## amorphous Al56Nb44 oxide
r²SCAN+rVV10 results
remark: a learned potential made the glass
density ρ: 3.985 g cm⁻³
modulus of elasticity: 111 GPa
average cation coordination number: 5.09
average bond distance: 1.893 Å
formation energy: -3.02 eV per atom

## amorphous CaO/B2O3-doped SiO2 (13.5 mol% CaO and 3.6 mol% B2O3)
r²SCAN+rVV10 results
remark: a learned potential made the glass
density ρ: 2.332 g cm⁻³
modulus of elasticity: 60.2 GPa
average cation coordination number: 4.17
average bond distance: 1.749 Å
formation energy: -2.97 eV per atom

## a-Si0.76Li0.24O1.64
r²SCAN+rVV10 results
remark: a learned potential made the glass
density ρ: 2.252 g cm⁻³
modulus of elasticity: 58.6 GPa
average cation coordination number: 3.91
average bond distance: 1.704 Å
formation energy: -2.89 eV per atom

## a-Ge0.13Nb0.1Al0.05Te0.72O2.025
r²SCAN+rVV10 results
remark: a learned potential made the glass
density ρ: 5.237 g cm⁻³
modulus of elasticity: 51.4 GPa
average cation coordination number: 4.24
average bond distance: 1.924 Å
formation energy: -1.47 eV per atom